{"compound": "Al", "space_group": "No. 225", "system": "(111) cleavage through a layer of substitutional W on Al sites, W coverage 3.63 atoms nm⁻² or 1 per 4 primitive 1×1 cells, no net cell charge, cleavage through a 2.30 Å interlayer gap", "method": "r2SCAN", "traction at a rigid opening displacement of 2.2 Å [GPa]": 2.97}
{"compound": "ZrN", "space_group": "Fm-3m", "system": "cleavage on the (100) plane, cut between atomic planes 2.29 Å apart, with Zr and N outermost on both sides", "method": "r2SCAN", "traction at a rigid opening displacement of 1.4 Å [GPa]": 8.20, "traction at a rigid opening displacement of 1.9 Å [GPa]": 3.37, "traction at a rigid opening displacement of 2.6 Å [GPa]": 1.86, "traction at a rigid opening displacement of 3.6 Å [GPa]": 1.20}
{"compound": "Ru", "space_group": "No. 194", "system": "(0001) cleavage through a layer of interstitial N, N coverage 3.95 atoms nm⁻² or 1 per 4 primitive 1×1 cells, no net cell charge, cleavage through a 2.13 Å interlayer gap", "method": "r2SCAN", "traction at a rigid opening displacement of 0.25 Å [GPa]": 30.5, "traction at a rigid opening displacement of 0.45 Å [GPa]": 36.6, "traction at a rigid opening displacement of 0.49 Å [GPa]": 36.7, "traction at a rigid opening displacement of 0.65 Å [GPa]": 35.1, "traction at a rigid opening displacement of 0.9 Å [GPa]": 29.0, "traction at a rigid opening displacement of 1.4 Å [GPa]": 15.2}
{"compound": "Si", "space_group": "Fd-3m", "system": "cleavage through a sheet of P on Si sites in the (111) plane, 1.95 P per nm² or 1 per 4 primitive cells of the plane, neutral cell, cut between atomic planes 2.36 Å apart", "method": "r2SCAN", "traction at a rigid opening displacement of 0.25 Å [GPa]": 16.3, "traction at a rigid opening displacement of 0.45 Å [GPa]": 19.3, "traction at a rigid opening displacement of 0.65 Å [GPa]": 18.4, "traction at a rigid opening displacement of 0.9 Å [GPa]": 16.3, "traction at a rigid opening displacement of 1.4 Å [GPa]": 11.6, "traction at a rigid opening displacement of 2.2 Å [GPa]": 2.28}